First-principles data

## Fe₂B₂O₅ (P-1), neutral antisite Fe on the B sublattice (site 1 of 2), calculated in a cell of 36 atoms
PBEsol results
average outward displacement of the defect's nearest neighbors: 0.329 angstrom
largest displacement of a host atom: 0.930 angstrom

## HfAg₂RbCsSe₄ (P2), neutral Hf monovacancy, calculated in a cell of 36 atoms
r2SCAN results
average outward displacement of the defect's nearest neighbors: -0.295 angstrom
largest displacement of a host atom: 1.102 angstrom

## Co5Ge3 (Cmmm), neutral Co-on-Ge antisite (10-fold site), 32-atom cell
PBEsol results
average outward displacement of the defect's nearest neighbors: -0.007 angstrom
largest displacement of a host atom: 0.149 angstrom

## PdPt₆V (P4/mmm), neutral Pt monovacancy (next to 2 Pd, 8 Pt and 2 V), calculated in a cell of 32 atoms
r2SCAN results
average outward displacement of the defect's nearest neighbors: -0.074 angstrom
largest displacement of a host atom: 0.153 angstrom

## Zr5N2 (P-1), neutral Zr vacancy (site 1 of 3), 28-atom cell
r2SCAN results
average outward displacement of the defect's nearest neighbors: 0.140 angstrom
largest displacement of a host atom: 0.190 angstrom

## HfZr2Pd (P4/mmm), neutral Hf vacancy, 32-atom cell
r2SCAN results
average outward displacement of the defect's nearest neighbors: -0.050 angstrom
largest displacement of a host atom: 0.214 angstrom

## AlInSe₂ (Cc), neutral Al monovacancy, calculated in a cell of 32 atoms
PBEsol results
average outward displacement of the defect's nearest neighbors: -0.019 angstrom
largest displacement of a host atom: 1.200 angstrom

## Ag₄Pd₂Ba (I4/mmm), neutral Ag monovacancy, calculated in a cell of 28 atoms
r2SCAN results
average outward displacement of the defect's nearest neighbors: -0.035 angstrom
largest displacement of a host atom: 1.035 angstrom

## Ca₅Sr₃ (R-3m), neutral Sr monovacancy (next to 3 Ca and 9 Sr), calculated in a cell of 32 atoms
r2SCAN results
average outward displacement of the defect's nearest neighbors: -0.006 angstrom
largest displacement of a host atom: 0.070 angstrom

## GaAl4P4As (I-4), neutral Ga vacancy, 40-atom cell
HSE06 results
average outward displacement of the defect's nearest neighbors: 0.018 angstrom
largest displacement of a host atom: 0.037 angstrom

## Ta₄Sr₃O₁₂ (Im-3), neutral Ta monovacancy, calculated in a cell of 38 atoms
r2SCAN results
average outward displacement of the defect's nearest neighbors: 0.110 angstrom
largest displacement of a host atom: 0.346 angstrom

## AlInAu₂Pd₂Ti₂ (P-4m2), neutral antisite Au on the In sublattice, calculated in a cell of 32 atoms
r2SCAN results
average outward displacement of the defect's nearest neighbors: -0.016 angstrom
largest displacement of a host atom: 0.089 angstrom

## Co2Cu2Al3 (Cm), neutral Al-on-Co antisite (13-fold site), 35-atom cell
r2SCAN results
average outward displacement of the defect's nearest neighbors: 0.047 angstrom
largest displacement of a host atom: 0.177 angstrom

## Mo₃Nb₂Ti (Cmm2), neutral Mo monovacancy (next to 8 Mo), calculated in a cell of 24 atoms
r2SCAN results
average outward displacement of the defect's nearest neighbors: -0.028 angstrom
largest displacement of a host atom: 0.106 angstrom

## In₃YLa₂Te₆ (C2/m), neutral antisite Te on the In sublattice (site 1 of 2), calculated in a cell of 36 atoms
r2SCAN results
average outward displacement of the defect's nearest neighbors: 0.178 angstrom
largest displacement of a host atom: 0.516 angstrom

## HgCd₂Mg₃S₆ (Cm), neutral Mg monovacancy (site 1 of 3), calculated in a cell of 36 atoms
r2SCAN results
average outward displacement of the defect's nearest neighbors: 0.073 angstrom
largest displacement of a host atom: 0.117 angstrom